zinc-blende GaAs (F-43m), B on Ga's site next to Ga on As's site, charge -1, spin 1/2, about Cs symmetry, nucleus: As with 4 Ga at 2.45 to 2.51 Å, 3.95 Å from the atom with the most spin, mean of 2 alike; PBEsol on HSE06 geometries; ⁷⁵As NQCC 22.2 MHz; Voronoi spin population of the atom 0.072 electrons